Calculations on C on O's site in HfZrO4 in Pc (on the O site with 2 Hf + 2 Zr neighbours at a mean 2.19 Å, net spin 1 μB at charge +5 and 0 μB at charge +4) with DFT-r2SCAN (remark: it has rearranged away from the named sites; one charge is never the lowest (negative U); an unsure charge correction; a lower structure may be missing; such energies were too low in their lab check) yield an E<sub>em</sub>^vert (e⁻ capture, initial q = +5) of 1.94 eV.
Calculations on the Sc<sub>Al</sub>-V<sub>Al</sub> associate in w-AlN (total magnetic moment 2 μB for q = +1 and 3 μB for q = 0, metastable configuration at q = 0) with DFT-HSE06 (remark: the spin is unsure; may be a broken-symmetry spin state; the pair isn't bound at some charges; such energies were too low in their lab check) yield an E<sub>em</sub>^vert (e⁻ capture, initial q = +1) of 4.19 eV, a Franck-Condon photoionization energy for electron release from charge 0 of 5.15 eV, a vertical emission energy for radiative capture of a hole by the defect in charge state 0 of 0.44 eV and an E<sub>opt</sub> (vertical), hole photoionization to the valence band from charge +1 of 1.41 eV.
Calculations on a vanadium-for-Si substitution neighboring a H interstitial defect in 4H-CSi (Si(k) site, total magnetization 1 μ_B (q = -1) and 2 μ_B (q = -2)) with DD-r²SCAN (remark: such values missed their lab check) yield an E<sub>em</sub>^vert (e⁻ capture, initial q = -1) of 0.58 eV, a Franck-Condon photoionization energy for electron release from charge -2 of 1.29 eV, a vertical emission energy for radiative capture of a hole by the defect in charge state -2 of 2.21 eV and an E<sub>opt</sub> (vertical), hole photoionization to the valence band from charge -1 of 2.92 eV.
Calculations on a Mg<sub>Cu</sub> center in cuprite Cu<sub>2</sub>O (total magnetic moment 1 μB for q = 0 and 0 μB for q = -1, metastable configuration at q = 0) with DFT-HSE06 (remark: such energies were too low in their lab check) yield an E<sub>em</sub>^vert (e⁻ capture, initial q = 0) of 0.15 eV, a Franck-Condon photoionization energy for electron release from charge -1 of 0.53 eV, a vertical emission energy for radiative capture of a hole by the defect in charge state -1 of 1.50 eV and an E<sub>opt</sub> (vertical), hole photoionization to the valence band from charge 0 of 1.88 eV.
Calculations on a C<sub>O</sub> center in bixbyite In<sub>2</sub>O<sub>3</sub> in Ia-3, #206 (total magnetic moment 1 μB for q = +5 and 0 μB for q = +4, metastable configuration at q = +4) with HISS (remark: it has rearranged away from the named sites; one charge is never the lowest (negative U); the same atoms are lower as another defect; an unsure charge correction; the host also self-traps holes; such values missed their lab check) yield a vertical emission energy for radiative capture of a hole by the defect in charge state +4 of 1.05 eV.
With HISS, we obtain for an Y<sub>Zr</sub> center in monoclinic O<sub>2</sub>Zr in P2<sub>1</sub>/c, #14 (total magnetic moment 2 μB for q = +1 and 1 μB for q = 0, metastable configuration at q = +1) (remark: the same atoms are lower as another defect; such values missed their lab check) an E<sub>em</sub>^vert (e⁻ capture, initial q = +1) of 3.96 eV.
With DD-r²SCAN, we obtain for an Au<sub>Sn</sub> center in tetragonal rutile O<sub>2</sub>Sn (total spin moment of 0 μB in the +1 charge state and 1 μB in the 0 charge state) (remark: such values missed their lab check) an E<sub>em</sub>^vert (e⁻ capture, initial q = +1) of 0.46 eV, a Franck-Condon photoionization energy for electron release from charge 0 of 2.90 eV, a vertical emission energy for radiative capture of a hole by the defect in charge state 0 of 1.09 eV and an E<sub>opt</sub> (vertical), hole photoionization to the valence band from charge +1 of 3.53 eV.
Calculations on the Mg<sub>Ga</sub>-V<sub>Ga</sub> associate in hexagonal GaN (total spin moment of 3 μB in the -1 charge state and 2 μB in the -2 charge state) with DFT-HSE06 (remark: the spin is unsure; the pair isn't bound at some charges; such energies were too low in their lab check) yield an E<sub>em</sub>^vert (e⁻ capture, initial q = -1) of 1.00 eV, a Franck-Condon photoionization energy for electron release from charge -2 of 2.00 eV, a vertical emission energy for radiative capture of a hole by the defect in charge state -2 of 1.21 eV and an E<sub>opt</sub> (vertical), hole photoionization to the valence band from charge -1 of 2.22 eV.
Calculations on the Si<sub>As</sub>-V<sub>Ga</sub> associate in cubic AsGa (total spin moment of 1 μB in the -1 charge state and 0 μB in the -2 charge state) with DFT-HSE06 (remark: one charge is never the lowest (negative U); such energies were too low in their lab check) yield an E<sub>em</sub>^vert (e⁻ capture, initial q = -1) of 0.79 eV, a Franck-Condon photoionization energy for electron release from charge -2 of 1.02 eV, a vertical emission energy for radiative capture of a hole by the defect in charge state -2 of 0.33 eV and an E<sub>opt</sub> (vertical), hole photoionization to the valence band from charge -1 of 0.56 eV.
Calculations on F on O's site next to Ti on Hf's site in monoclinic HfO2 in P21/c (on the O site with 3 Hf neighbours at a mean 2.08 Å, net spin 0 μB at charge +1 and 1 μB at charge 0, in a metastable form at charge 0) with DFT-HSE06 (remark: such energies were too low in their lab check) yield an E<sub>em</sub>^vert (e⁻ capture, initial q = +1) of 1.25 eV and a Franck-Condon photoionization energy for electron release from charge 0 of 3.44 eV.
With DD-r²SCAN, we obtain for a Ru<sub>Ti</sub> center in antiferrodistortive O<sub>3</sub>SrTi (total spin moment of 1 μB in the -1 charge state and 0 μB in the -2 charge state) (remark: depends on the cell's size; may include a distortion of the host itself; such values missed their lab check) an E<sub>em</sub>^vert (e⁻ capture, initial q = -1) of 0.14 eV, a Franck-Condon photoionization energy for electron release from charge -2 of 1.40 eV, a vertical emission energy for radiative capture of a hole by the defect in charge state -2 of 2.35 eV and an E<sub>opt</sub> (vertical), hole photoionization to the valence band from charge -1 of 3.61 eV.
Calculations on a Cr<sub>Si</sub> center in N<sub>2</sub>OSi<sub>2</sub> in Cmc2<sub>1</sub>, #36 (total spin moment of 1 μB in the +1 charge state and 2 μB in the 0 charge state) with HISS (remark: such values missed their lab check) yield an E<sub>em</sub>^vert (e⁻ capture, initial q = +1) of 5.71 eV and an E<sub>opt</sub> (vertical), hole photoionization to the valence band from charge +1 of 1.72 eV.
Calculations on Al on Si's site next to interstitial C in diamond cubic Si in Fd-3m (net spin 0 μB at charge +1 and 1 μB at charge 0, in a metastable form at charge 0) with DD-r²SCAN (remark: it has rearranged away from the named sites; the same atoms are lower as another defect; such values missed their lab check) yield an E<sub>em</sub>^vert (e⁻ capture, initial q = +1) of 0.61 eV, a Franck-Condon photoionization energy for electron release from charge 0 of 0.70 eV, a vertical emission energy for radiative capture of a hole by the defect in charge state 0 of 0.44 eV and an E<sub>opt</sub> (vertical), hole photoionization to the valence band from charge +1 of 0.54 eV.
Calculations on a Fe<sub>Ge</sub> center in tetragonal GeO<sub>2</sub> (total magnetic moment 4 μB for q = 0 and 5 μB for q = -1, metastable configuration at q = 0) with DFT-r2SCAN (remark: a lower electronic state was found; such energies were too low in their lab check) yield an E<sub>em</sub>^vert (e⁻ capture, initial q = 0) of 0.65 eV and an E<sub>opt</sub> (vertical), hole photoionization to the valence band from charge 0 of 1.85 eV.
Calculations on a Zr<sub>Y</sub> center in C-type O<sub>3</sub>Y<sub>2</sub> (Y site type: 6 × O at mean 2.28 Å, spin polarization 1 μB at q = 0 and 0 μB at q = -1, metastable minimum used for q = 0) with DD-r²SCAN (remark: the host also self-traps holes; such values missed their lab check) yield a vertical emission energy for radiative capture of a hole by the defect in charge state -1 of 4.88 eV.
Calculations on Ge on Al's site next to a vacancy of O in alpha-Al2O3 in R-3c (net spin 1 μB at charge +2 and 0 μB at charge +1) with DFT-r2SCAN (remark: one charge is never the lowest (negative U); such energies were too low in their lab check) yield an E<sub>em</sub>^vert (e⁻ capture, initial q = +2) of 3.95 eV and an E<sub>opt</sub> (vertical), hole photoionization to the valence band from charge +2 of 3.20 eV.
Calculations on a Pd<sub>Ga</sub> center in β-Ga<sub>2</sub>O<sub>3</sub> in C2/m, #12 (Ga sublattice position coordinated by 6 O atoms, mean separation 2.00 Å, total spin magnetization 0 μB (charge state +1), 1 μB (charge state 0)) with DFT-HSE06 (remark: such energies were too low in their lab check) yield an E<sub>em</sub>^vert (e⁻ capture, initial q = +1) of 0.55 eV and a Franck-Condon photoionization energy for electron release from charge 0 of 3.01 eV.
Calculations on a B<sub>Si</sub> center in HfO<sub>4</sub>Si in I4<sub>1</sub>/amd, #141 (total spin moment of 1 μB in the 0 charge state and 0 μB in the -1 charge state) with DFT-r2SCAN (remark: such energies were too low in their lab check) yield an E<sub>em</sub>^vert (e⁻ capture, initial q = 0) of 4.72 eV and an E<sub>opt</sub> (vertical), hole photoionization to the valence band from charge 0 of 1.28 eV.
Calculations on a Sb<sub>In</sub> center in zincblende InP in F-43m, #216 (total spin moment of 0 μB in the +2 charge state and 1 μB in the +1 charge state) with HISS (remark: such values missed their lab check) yield an E<sub>em</sub>^vert (e⁻ capture, initial q = +2) of 0.32 eV, a Franck-Condon photoionization energy for electron release from charge +1 of 0.94 eV, a vertical emission energy for radiative capture of a hole by the defect in charge state +1 of 0.79 eV and an E<sub>opt</sub> (vertical), hole photoionization to the valence band from charge +2 of 1.40 eV.
Calculations on the Ga<sub>Si</sub>-Zr<sub>Si</sub> associate in α-quartz O<sub>2</sub>Si in P3<sub>2</sub>21, #154 (total magnetic moment 2 μB for q = +1 and 1 μB for q = 0, metastable configuration at q = +1) with DFT-HSE06 (remark: the same atoms are lower as another defect; such energies were too low in their lab check) yield an E<sub>em</sub>^vert (e⁻ capture, initial q = +1) of 6.42 eV and an E<sub>opt</sub> (vertical), hole photoionization to the valence band from charge +1 of 1.41 eV.